Computed values

At the r²SCAN+rVV10 level, Sn₂GeS₆ (P3̄m1) shows a me* of 0.50 mₑ. According to r2SCAN, Co2HfSi2 (I4/mmm) (+2% uniaxial strain along [110]) has a ⟨ε⊥⟩ of -0.444 %.